Computed values

Q: What does r2SCAN+rVV10 give for the reaction Si-H* + Hf(OMe)4 → Si-Hf(OMe)3* + MeOH (ligand exchange on a hydrogen-ended surface) on Si(100)-(2×1), with one H on each dimer atom (1.18 nm² cell)?
A: The zero-point correction to the activation barrier (from the adsorbed state) is -0.05 eV, the zero-point correction to the transition-state energy (relative to the separated reactants) is -0.04 eV, the zero-point correction to the adsorption energy before reaction is 0.01 eV and the zero-point correction to the reaction energy (from the separated reactants to the separated products) is 0.07 eV.

Q: What does a mean-field microkinetic model on r2SCAN+rVV10//rev-vdW-DF2 (worse than guessing on published processes) give for thermal atomic layer deposition of molybdenum on Mo(110) from alternating pulses of CpMo(CO)3H and N2H4 (doses: 10 Pa for 2 s then 100 Pa for 10 s, with 5 s purges) (remark: this model missed its lab check; the model has no sink for the precursor's carbon, so any that stays limits growth; saturation is unsure, as dense layers rebuild the surface; no growth of Mo, with solid C favoured; that may be false, as this functional puts deposition too far uphill; not yet steady)?
A: The net Mo growth per cycle (100 °C) is 0.00 atoms/nm² and the net Mo growth per cycle (200 °C) is 0.013 atoms/nm².

Task: estimate the PBEsol ΔSCF on r2SCAN+rVV10 geometries result for an O atom (in C2H7HfO3Zn; bonded to Zn and Hf; accepting an H bond from O) of the adsorbed product of the step Hf-O-H* + ZnEt2 → Hf-O-ZnEt* + C2H6 (earlier: HfCl4 binds at O-H and loses Cl as HCl, then H2O replaces the grafted group's Cl with OH, releasing HCl (three times)) on (101) face of alpha-cristobalite SiO2 carrying 4.9 hydroxyls per square nanometre as single silanols (surface coverage 0.61 nm⁻²) (remark: its lab check passed, but had no case like this; the product may have lower forms).
Answer: core-level O 1s binding energy (from the vacuum level of the adsorbate-free surface, calibrated to one measured line) 536.12 eV and core-level O 1s binding-energy shift (relative to the substrate's own line) -1.82 eV

Task: estimate the DD-RSH-CAM result for a substitutional phosphorus impurity at the oxygen site in ordered Hf0.5Zr0.5O2 in P-1 (ordered alloy, Wyckoff position 2i with 1 Hf, 2 Zr and 1 O neighbors at an average distance of 2.20 Å).
Answer: distance from the P atom to its nearest neighbour, Zr (charge -1) 2.40 Å and displacement of the P atom from the lattice site (charge -1) 0.93 Å

Q: What does r²SCAN give for a substitutional carbon impurity at the silicon site in β-silicon nitride (charge -2, C1 symmetry, atom: the defect's C, with 3 N and 1 Si as neighbours) (remark: the defect has a further local mode, which wasn't calculated)?
A: The single-atom (Einstein) wavenumber (stiffest axis, with all other atoms held) is 842 cm-1, the single-atom (Einstein) wavenumber (middle axis, with all other atoms held) is 725 cm-1 and the single-atom (Einstein) wavenumber (softest axis, with all other atoms held) is 684 cm-1.

Q: What does LAK ΔSCF on r2SCAN geometries give for an O atom (neighbours Ga at 1.83 Å (which has 4 O), Ga at 1.85 Å (4 O), Zn at 1.97 Å (4 O)) in a-InGaZnO4 cooled at a rate of 3 × 10¹² K/s (quenched structure 3, no defects) (remark: not checked against measurements; a learned potential made the glass)?
A: The core-level O 1s binding-energy shift (relative to its element's mean in the defect-free film) is 0.61 eV.

Q: What does rev-vdW-DF2//r2SCAN+rVV10 give for the reaction C4H10N* + H2O → BuNH2 + OH* at a full inhibitor layer of butylamine (bound by BuNH2 → C4H10N* + ½ H2; 2.5 per nm²) on Ru(0001) (clean surface) (slab cell with a surface area of 1.57 nm²) (remark: r2SCAN+rVV10 missed its lab check on layers' densities and losses; a higher saddle may lie on the way)?
A: The activation barrier (from the adsorbed state) is 0.86 eV and the transition-state energy (relative to the separated reactants) is 0.27 eV.

Task: estimate the transition-state theory on r2SCAN+rVV10 result for the reaction [C5H7O2]* + HfCl4 → Cl* + [C5H7O2]HfCl3* at a full inhibitor layer of acetylacetone (enol) (bound by Hacac + OH* → C5H7O2* + H2O; 3.3 per nm²) on a-HfO2 (6.7 OH/nm²) (10 Pa gas pressure, 1.19 nm² cell) (remark: not checked against measurements; from a constrained structure, not a true saddle; one patch of a glass that a learned potential made; the top may be a constrained point on the way into the layer; with estimated vibrations).
Answer: Arrhenius activation energy of the reaction from the adsorbed state (250 °C) 0.12 eV, log10 of the prefactor of the reaction from the adsorbed state in s⁻¹ (250 °C) 13.5, log10 of the rate constant of the reaction from the adsorbed state in s⁻¹ (250 °C) 12.3 and log10 of the forward rate per site in s⁻¹, ignoring the reverse reaction (250 °C) 2.5

Q: What does HSE06 give for oxygen vacancy in TiN(001)/m-HfO2(010)/TiN(001) stack with 7.5 extra O atoms per nm² (1.6 Å from the outermost atomic plane of the electrode at interface 1, coordinated by 1 Hf and 1 Ti, 9.4×10¹³ cm⁻²) (remark: one site in one model; only metastable here)?
A: The number of Bader electrons that the electrode gains from the defect is 0.92.

Task: estimate the DD-PBE0 result for oxygen vacancy in amorphous In–Ga–Zn–O (In:Ga:Zn = 3:1:1) (per-site values, averaged) (remark: a learned potential made the glass; may be too deep; leaves out levels buried in the valence band, so may be too shallow; some of its traps are shallow in r2SCAN, and may ionise in a larger cell).
Answer: filled Kohn-Sham defect level relative to the conduction band minimum (charge 0) -1.69 eV

Q: What does PBE0-D3(BJ)//ωB97X-D3(BJ) give for the gas-phase dissociative electron attachment e⁻ + Si(nPr)Cl → Si(nPr) + Cl⁻ (remark: not checked against measurements)?
A: The thermochemical threshold energy at 0 K is 0.96 eV.

Q: What does r2SCAN+rVV10 give for the reaction Hf(NMe2)4 → C8H23HfN4* + H* (by C-H scission; Hf(NMe2)4 = tetrakis(dimethylamido)hafnium) at a full inhibitor layer of acetic acid (bound by AcOH → C2H3O2* + ½ H2; 6.8 per nm²) on Co(0001) (clean surface) (slab cell with a surface area of 1.47 nm²) (remark: the inhibitors move aside, over an unknown barrier)?
A: The Bader charge of the reacting C atom at the transition state is 0.50 e and the Bader charge of the reacting H atom at the transition state is -0.24 e.

Q: What does r2SCAN+rVV10 give for a substrate-free alpha-Al2O3 film (R-3c corundum) with (11-20) orientation and 6 layers of cations (Miller indices referred to a 4.8 × 4.8 × 13.0 Å cell, 2 HCl adsorbed per 36 Å² surface cell on each side) (remark: not checked against measurements)?
A: The effective coordination number in cation layer 1 (counted from the surface, mean of both faces) is 5.3, the effective coordination number in cation layer 2 (counted from the surface, mean of both faces) is 5.8 and the effective coordination number in cation layer 3 (counted from the surface, mean of both faces) is 5.8.

Q: What does transition-state theory on r2SCAN+rVV10 give for Mo(CO)6 adsorbed on a full inhibitor layer of 1-hexyne (bound by BuCCH → C6H9* + ½ H2; 5.4 per nm²) on W(110) (clean surface) (10 Pa gas pressure, 1.48 nm² cell) (remark: not checked against measurements; with estimated vibrations)?
A: The log10 of the equilibrium fractional coverage by the intact molecule, ignoring reactions (250 °C) is -9.0.

Task: estimate the r2SCAN-D4//ωB97X-D3(BJ) result for gaseous pyridazine (remark: this method's mean absolute error is over its lab check's limit; more diffuse functions might bind the anion more; the ion is at best metastable; a dipole-bound anion wouldn't show in this basis).
Answer: adiabatic electron affinity 0.08 eV

Task: estimate the rev-vdW-DF2 result for O at a subsurface interstitial site of the Al/Co-terminated CoAl(110) surface (least strongly bound atom of the O adlayer (10.3 nm⁻², 7 per cell), lowest-energy site at a depth of 2.15 to 4.3 Å, other adatoms remaining on the surface) (remark: this method missed its lab check on pure metals; magnetic, but relaxed without spin; reference state: magnetic, but relaxed without spin).
Answer: energy relative to O on the surface 2.35 eV

Q: What does HSE06 give for interstitial O in amorphous In-Ga oxide (In:Ga = 1:5) (at a site where it rests at charge 0 as a peroxide ion, with O bonded to Ga at 1.91 Å, Ga at 2.04 Å, and O bonded to Ga at 2.08 Å, Ga at 2.21 Å, Fermi level at the conduction band minimum, against ½O2) (remark: a learned potential made the glass; not checked against measurements, and a related check on crystals missed; a single hole may be bound too weakly; one site in one model; includes a lasting rearrangement of the glass)?
A: The formation energy (charge -1) is -0.17 eV.

Q: What does HSE06-D3(BJ)//r2SCAN+rVV10 with a CCSD(T) cluster correction give for the reaction Ge2H6(g) → GeH3* + GeH3* (dissociative adsorption; GeH3 goes to the Si atom and GeH3 to the Ge atom) at two bonded surface atoms (bare Si and bare Ge) on otherwise H-saturated Si(110) (lateral cell area of 1.25 nm²) (remark: not checked against measurements; other bonds change too; the product isn't quite the equation's)?
A: The reaction energy (from the separated reactants to the product) is -0.99 eV.

Q: What does ωB97M-V//ωB97X-D3(BJ) give for gaseous CH3CH2CHNHCH(CH3)CH2CH3 (remark: not checked against measurements)?
A: The adiabatic ionization energy is 4.93 eV.

Q: What does r2SCAN+rVV10 give for the reaction Sn (adatom) + Ge (top layer) → Sn (top layer) + Ge (adatom) (an adatom's exchange into the top layer) on bare Ge(001)-2×1 surface (lateral cell area of 2.56 nm²)?
A: The zero-point correction to the reaction energy is -0.01 eV.

Q: What does scalar-relativistic LDA give for a two-atom system of uncharged Ni and Tc in free space (lowest state identified, atoms colliding head-on, vs. initial relative kinetic energy) (remark: not checked against measurements)?
A: The distance of closest approach (at 1000 eV) is 0.602 Å and the distance of closest approach (at 3000 eV) is 0.4261 Å.

Q: What does RPBE + dilute-defect thermodynamics give for Rh2Si in Pnma (Si excess of 0.2 at.%) (remark: the same calculation in r2SCAN missed its lab check on diffusion in compounds; a lower path may exist)?
A: The effective activation energy at 300 °C of diffusion by the Rh antisite-vacancy pair, formation plus migration (along a) is 9.21 eV and the effective activation energy at 300 °C of diffusion by the divacancy, formation plus migration (along a) is 4.61 eV.

Task: estimate the ωB97X-D3(BJ) result for the reactant complex of the gas-phase reaction Al(CH3)3 + SiH3OH → Al(OSiH3)(CH3)2 + CH4 (singlet; second reactant: a molecular model of a lone silanol, in its smallest model; surface modeled: silica).
Answer: H-C distance (bond that the reaction forms) 2.82 Å and H-C Mayer bond order (bond that the reaction forms) 0.00

Q: What does one-shot HSE06 on r2SCAN+rVV10 orbitals and geometries give for a substrate-free ZrO2 film with a thickness of 3 cation layers, cut parallel to the (111) plane of the polar Pca21 crystal (P along c, adsorption of 1 OH⁻ on the P+ surface and 1 H⁺ on the P− surface per 46 Å²) (remark: not checked against measurements; sensitive to the arrangement of H; the k-mesh can miss a band edge)?
A: The electron affinity (from the bulk band edge, polarization's positive face) is 2.05 eV and the electron affinity (from the bulk band edge, polarization's negative face) is 1.71 eV.